DFT results

With DFT (PBEsol), we obtain for MnTe (P63/mmc) (+3.6% biaxial strain in the (0001) plane) (remark: doubtful) an electronic DOS in a window of about ±0.2 eV centered on the Fermi energy of 0.136 states/eV per atom and an elastic strain energy of 13.28 meV atom⁻¹.
Calculations on Pb5Ge7 (C2) with DFT (PBEsol) yield a ΔHf of 0.2 eV/atom.
With DFT (PBE), we obtain for hafnium germanate (HfGeO4) (Cmmm, orthorhombic) a ΔHf of -2.5 eV/atom.
Calculations on CdI2-type magnesium chloride (+0.5% biaxial strain in the (0001) plane) with DFT-LDA yield an electron band mass of 0.35 m0.
With DFT-LDA, we obtain for Li2TaNbO6 (R-3, rhombohedral) an electron band mass of 0.59 m0.
With RPBE, we obtain for Mg2ZrSiO6 (R3) (remark: doubtful: it includes the strain energy of another functional's geometry) a ΔHf of -2.6 eV/atom.
With DFT (PBEsol), we obtain for ZrGa2-type TiAl2 (+1.5% biaxial strain in the (001) plane, other dimensions held) a computed E_gap of 0.0 eV.
With DFT (PBE), we obtain for La3Ta2N3O4 (I-4m2) an electronic DOS in a window of about ±0.4 eV centered on the Fermi energy of 0.267 states/eV per atom.